Computed values

Within r2SCAN, the (10-10) surface plane of MgCu2 (space group P6_3/mmc) (slab thickness = 8.5 Å) is found to have a specific surface energy of 1.31 J m⁻².
Cd4SeTeS2 (space group Amm2) was studied in r2SCAN, where its mean atomic volume equals 28.6 Å3/atom.
The (1 0 1) surface plane of Zr5Mo (space group P4/mmm) (slab thickness = 9.5 Å) was studied in HSE06, where its vacuum work function equals 3.35 eV.
The (1 0 0) surface plane of Nb2WMo4 (space group Fmm2) (slab thickness = 6.3 Å) was studied in PET-OMAD-S (machine-learned potential), where its specific surface energy equals 3.39 J m⁻².
Within PET-MAD-S 1.6 (machine-learned potential), the (1 1 0) surface plane of Sc4WRu5 (space group P4/mmm) (slab thickness = 6.6 Å) is found to have a specific surface energy of 2.36 J m⁻².
Within r2SCAN, the (1 0 0) surface plane of Au3SbBi2 (space group Cmcm) (slab thickness = 13.6 Å) is found to have a computed VBM–CBM gap of 0.00 eV.
Within BEEF-vdW, Bi at the Hg position in CdHg2S3 (space group C2) (site fraction 1/8) is found to have a substitution energy E_sub of 0.53 eV.
A neutral Sc vacancy defect in ScPdGa (space group P-6m2) (36-atom cell, μ_i = μ_i(pure element)) was studied in SevenNet-0 (machine-learned potential), where its energy of formation equals 2.25 eV.
Y3Au2Al (space group P4/mmm) was studied in HSE06, where its C33 equals 116.5 GPa, its C44 equals 43.16 GPa, its Poisson's ratio (Hill) equals 0.292, its polycrystalline longitudinal sound velocity equals 3.980 km/s, its speed of sound (shear waves, polycrystal) equals 2.156 km/s and its elastic Debye temperature θ_D equals 250.5 K.
Ba2AuCu (space group R3m) was studied in SevenNet-0 (machine-learned potential), where its bulk elastic modulus equals 26 GPa.
The (110) surface of YSc2Pd3 (space group P4/mmm) (7.1 Å film) was studied in HSE06, where its vacuum work function equals 3.42 eV.
P at the Se position in In2TeSe (space group R-3m) (14.3% P doping) was studied in r2SCAN, where its lattice constant a equals 4.264 Å, its c-axis length equals 20.77 Å, its avg. dopant–NN distance (6 neighbors) equals 2.811 Å and its relative change in volume per atom equals -1.595 %.